Calculated properties

According to rev-vdW-DF2//r2SCAN+rVV10, an inhibitor layer of acetic acid (bound by AcOH → C2H3O2* + ½ H2) on clean Co(0001) surface (1.47 nm² supercell) (remark: r2SCAN+rVV10 missed its lab check on layers' densities and losses) has a number of molecules per unit area at saturation (until sites run out or further molecules gain over 0.9 eV less than the first) of 6.8 molecules per nm².